| compound | case | method | remark | minimum interatomic distance between O of the adsorbed molecule and C of the inhibitor layer [angstrom] | z(Mo, precursor) − z(top heavy atom, undisturbed layer) [angstrom] | net Bader charge on the adsorbed molecule [e] |
|---|---|---|---|---|---|---|
| a-SiO<sub>2</sub> slab with 4.1 surface OH per nm² | Mo(CO)6 adsorbed on a full inhibitor layer of acetic acid (bound by AcOH + OH* → C2H3O2* + H2O; 3.4 per nm²), less one molecule per cell,, 1.45 nm² periodic slab model | r²SCAN+rVV10 | one patch of a glass that a learned potential made; the slab has a lower form | 2.82 | 0.4 | -0.01 |